Calculated properties

Compound & Symmetry & Theory & Remark & Highest zone-center phonon [cm⁻¹] \\
\hline
Lu2BiPO6 & R3m & r2SCAN & without LO-TO splitting & 808 \\
Al2PtNi & P4/mmm & PET-OMat-S (machine-learned potential) & without LO-TO splitting & 331 \\